First-principles data

1. ZrReS2Te2 in P-6m2, pressurized to 1.5 GPa: rev-vdW-DF2 density of states within about 0.2 eV of the Fermi energy 0.929 states/eV per atom
2. CuFeI4 in Cm, biaxially strained by -3% in the (001) plane: rev-vdW-DF2 density of states within about 0.2 eV of the Fermi energy 1.102 states/eV per atom, spin polarisation near the Fermi level -31.17 %, maximum site-projected spin moment 3.327 Bohr magnetons, E(ε) − E(0) 10.18 meV atom⁻¹, mean in-plane stress (negative in compression) -1.785 GPa
3. SrMg in Pm-3m: DFT (PBEsol) density of states within about 0.2 eV of the Fermi energy 0.883 states/eV per atom, avg. Fermi velocity v_F 4.684 10⁵ m/s
4. NbPtNi in Imm2, on the lattice of VPtNi: r2SCAN meta-GGA density of states within about 0.2 eV of the Fermi energy 0.571 states/eV per atom, avg. Fermi velocity v_F 5.403 10⁵ m/s
5. BaPtSn in P-6m2: DFT (PBE) density of states within about 0.2 eV of the Fermi energy 0.872 states/eV per atom
6. SnGe in Cm: DFT-LDA density of states within about 0.2 eV of the Fermi energy 0.437 states/eV per atom
7. BaSrRu2O6 in Amm2, +4.5% shear, axes [001] and [010]: AM05 density of states within about 0.2 eV of the Fermi energy 0.602 states/eV per atom
8. Heusler Ni2MnSn: DFT (PBEsol) density of states within about 0.2 eV of the Fermi energy 0.658 states/eV per atom, avg. Fermi velocity v_F 4.405 10⁵ m/s, spin polarisation near the Fermi level -27.73 %, maximum site-projected spin moment 3.466 Bohr magnetons, directionally averaged bare plasma frequency 5.716 eV, product of resistivity and electron mean free path, averaged over directions 8.765 10⁻¹⁶ Ω m²
9. 3C-elemental silver, pressurized to 6 GPa: PBE+D3(BJ) density of states within about 0.2 eV of the Fermi energy 0.255 states/eV per atom, avg. Fermi velocity v_F 14.43 10⁵ m/s, directionally averaged bare plasma frequency 9.390 eV, product of resistivity and electron mean free path, averaged over directions 8.158 10⁻¹⁶ Ω m²; vs experiment: Ag (Fm-3m) at ambient pressure: plasma energy = 9.2 eV (optical constants)
10. Heusler TiNi2Al: DFT-LDA density of states within about 0.2 eV of the Fermi energy 0.841 states/eV per atom, avg. Fermi velocity v_F 2.938 10⁵ m/s
11. TaNbV4 in F-43m, with the lattice vectors of TaNbCr4: WC density of states within about 0.2 eV of the Fermi energy 1.339 states/eV per atom
12. CdSnNAs in R3m: LAK density of states within about 0.2 eV of the Fermi energy 0.402 states/eV per atom, avg. Fermi velocity v_F 4.176 10⁵ m/s
13. WVSe4 in P-6m2: vdW-DF-cx density of states within about 0.2 eV of the Fermi energy 0.247 states/eV per atom, spin polarisation near the Fermi level -34.42 %, maximum site-projected spin moment 0.956 Bohr magnetons
14. CaCdGe in P-62m: PBE+D3(BJ) density of states within about 0.2 eV of the Fermi energy 0.109 states/eV per atom
15. TiTaCo6 in P4/mmm, under uniaxial strain of +3% in the [100] direction, other dimensions fixed: DFT (PBE) density of states within about 0.2 eV of the Fermi energy 1.156 states/eV per atom
16. RuAu4 in R-3m, biaxially strained by +1.5% in the (0001) plane: DFT (PBE) density of states within about 0.2 eV of the Fermi energy 0.658 states/eV per atom, spin polarisation near the Fermi level -2.35 %, maximum site-projected spin moment 0.987 Bohr magnetons, mean in-plane stress (negative in compression) 2.854 GPa
17. Nb3Mo3Al2 in Pmm2, -0.8% uniaxial strain along [100]: r2SCAN meta-GGA density of states within about 0.2 eV of the Fermi energy 0.863 states/eV per atom, E(ε) − E(0) 0.996 meV atom⁻¹, longitudinal stress in uniaxial tension (+) or compression (−) -2.366 GPa
18. PdNi3Si4 in Pm: DFT (PBE) density of states within about 0.2 eV of the Fermi energy 0.282 states/eV per atom
19. TaWCo6 in P-6m2, (11-20) biaxial strain, ε_∥ = +1.5%, ε_⊥ = 0: AM05 density of states within about 0.2 eV of the Fermi energy 1.024 states/eV per atom
20. TaWRh3Cu in R3m: DFT (PBE) density of states within about 0.2 eV of the Fermi energy 1.053 states/eV per atom
21. PtNiGeSi in Pmn2_1, biaxially strained by +2.4% in the (100) plane: SCAN (remark: doubtful: the k-mesh, or the interpolation on it, may be too coarse) density of states within about 0.2 eV of the Fermi energy 0.317 states/eV per atom
22. VNbO4 in P-4m2, with the lattice vectors of LuNbO4: optB86b-vdW density of states within about 0.2 eV of the Fermi energy 0.325 states/eV per atom, spin polarisation near the Fermi level 85.19 %, maximum site-projected spin moment 1.688 Bohr magnetons
23. B2 NiMn: DFT (PBEsol) density of states within about 0.2 eV of the Fermi energy 0.778 states/eV per atom, spin polarisation near the Fermi level -65.11 %, maximum site-projected spin moment 3.419 Bohr magnetons
24. InCd3 in Pm-3m, with the lattice vectors of NbCd3: DFT (PBE) density of states within about 0.2 eV of the Fermi energy 0.301 states/eV per atom, avg. Fermi velocity v_F 15.12 10⁵ m/s, Hill shear modulus 16.99 GPa, polycrystalline Young's modulus (Hill) 48.24 GPa, second-order elastic constant C11 146.1 GPa, second-order elastic constant C12 77.74 GPa
25. AuCuSb in Pmm2, biaxially strained by -1% in the (001) plane: DFT (PBEsol) density of states within about 0.2 eV of the Fermi energy 0.376 states/eV per atom, E(ε) − E(0) 0.715 meV atom⁻¹, mean in-plane stress (negative in compression) -0.525 GPa
26. rock-salt mercuric sulfide: DFT (PBEsol) density of states within about 0.2 eV of the Fermi energy 0.458 states/eV per atom, avg. Fermi velocity v_F 5.767 10⁵ m/s
27. PdAu in Pm-3m, with the lattice vectors of PdCu: DFT (PBEsol) density of states within about 0.2 eV of the Fermi energy 0.517 states/eV per atom
28. Ta in Im-3m: DFT (PBEsol) density of states within about 0.2 eV of the Fermi energy 1.310 states/eV per atom, avg. Fermi velocity v_F 6.090 10⁵ m/s
29. HfZrTiN3 in Imm2, (001) biaxial strain, ε_∥ = -3%, ε_⊥ = 0: DFT (PBE) density of states within about 0.2 eV of the Fermi energy 0.368 states/eV per atom, E(ε) − E(0) 42.87 meV atom⁻¹, mean in-plane stress (negative in compression) -21.66 GPa
30. NiAl2In in P2/m, +2.4% biaxial strain in the (001) plane, other dimensions held: DFT (PBE) (remark: doubtful) density of states within about 0.2 eV of the Fermi energy 0.315 states/eV per atom, E(ε) − E(0) 9.390 meV atom⁻¹
31. Ru in Fm-3m: DFT (PBEsol) density of states within about 0.2 eV of the Fermi energy 1.051 states/eV per atom, avg. Fermi velocity v_F 6.939 10⁵ m/s, Hill shear modulus 204.5 GPa, polycrystalline Young's modulus (Hill) 511.9 GPa, second-order elastic constant C11 522.7 GPa, second-order elastic constant C12 254.6 GPa; vs experiment: Ru (P63/mmc): shear modulus = 168.6 GPa, Young's modulus = 414 GPa (annealed)
32. TaWAl6 in P4/mmm: DFT (PBEsol) density of states within about 0.2 eV of the Fermi energy 0.595 states/eV per atom